Computed values

Formula & Space group & Case & Functional & Remark & Calculated energy band gap [eV] & expt. \\
\hline
NbMo$_3$Se$_6$Te$_2$ & No. 156 & (0001) plane strained biaxially by -1.6% & HSE06+D3(BJ) & - & 0.00 & - \\
LaH$_2$Br & No. 166 & same cell size and shape as LaH$_2$I & DD-r2SCANH & - & 4.04 & - \\
brownmillerite Sr$_2$In$_2$O$_5$ & - & (100) plane strained biaxially by +0.8% & PBE0 & - & 3.02 & - \\
Y$_2$S$_3$ & No. 70 & - & PBE0 & - & 3.44 & Y2S3 (monoclinic, P21/m): band gap = 2.58 eV \\
V3Al & Pm-3n & - & MS2 & - & 0.00 & band gap = 0 eV (A15, a metal, no gap) \\
FeRh$_2$S$_4$ & No. 2 & +2% [001] uniaxial strain & PBEsol+DMFT & - & 0.00 & - \\
CuAlTe$_2$ & No. 160 & - & optB88-vdW & - & 0.00 & CuAlTe2 (I-42d): band gap = 2.06 eV (approximate) \\
Mg2ZnAl & P63/mmc & - & HSE & - & 0.00 & - \\
C$_5$H$_5$Br$_5$ & No. 14 & under an applied pressure of 4 GPa & PBEsol0 & - & 5.37 & - \\
LiHg$_2$InSe$_2$S$_2$ & No. 81 & (001) plane strained biaxially by +1% & HSE & - & 1.53 & - \\
Mo3VSe8 & P-6m2 & - & rMS-RPBEl & doubtful: the gap is so narrow that the bands may be crossed or inverted & 0.03 & - \\
Pt$_3$TaTeSe$_7$ & No. 6 & - & HISS & - & 0.00 & - \\
KLiCd3O4 & Cm & on the lattice of KLiZn3O4 & GW (G0W0 from r2SCAN) & - & 2.10 & - \\
TaRuNi$_4$ & No. 216 & - & r²SCAN & - & 0.00 & - \\
Ca$_2$Ta$_2$O$_7$ & No. 227 & -0.5% [110] uniaxial strain & HSE & - & 3.76 & - \\
Ir$_2$Ga$_5$ & No. 15 & -1% [010] uniaxial strain & r²SCAN & - & 0.00 & - \\